Calculated properties

## Cu2MgSnSe4 in I-4
r2SCAN+rVV10 results
magnetic moment per atom: 0.00 Bohr magnetons per atom

## Zn₃SeS₂ in Cc
hybrid DFT (HSE06) results
calculated smallest direct band-gap energy E_g,dir: 3.05 eV
bandgap calculated with spin–orbit coupling (SOC): 2.98 eV

## TaPd2Cu in Pmmn, (001) surface
DFT (r2SCAN) results
remark: on (001), with the saddle 0.13 eV below the gas
activation barrier E_a for dissociative adsorption of H₂O(g) calculated with the r2SCAN functional: 0.00 eV

## MgGa2SiN4 in Pmn21
DFT (r2SCAN) results
V/N: 11.0 Å^3/atom

## Zr₂SiAsTe₂ in P4̄m2
r2SCAN+rVV10 results
V/N: 23.4 Å^3/atom

## double perovskite La₂MgSnO₆, (113̄)-oriented surface
DFT (r2SCAN) results
surface energy γ: 1.29 J/m^2

## Y₁₅C₁₉ in P4/mnc
DFT (r2SCAN) results
calculated band-gap energy: 0.00 eV

## spinel CdIn₂Se₄
hybrid DFT (HSE06) results
calculated band-gap energy: 1.14 eV
observed: CdIn2Se4 (α, P-42m): band gap = 1.55 eV (indirect, photoconductivity)